[rev-vdW-DF2//r²SCAN+rVV10] SiMe3(NH2) adsorbed on α-cristobalite SiO2(101) with 4.9 single silanols per nm², coverage 0.61 per nm², intact (remark: the same calculation in r2SCAN+rVV10 missed its lab check): electronic adsorption energy ΔE_ads, exothermic negative = -0.84 eV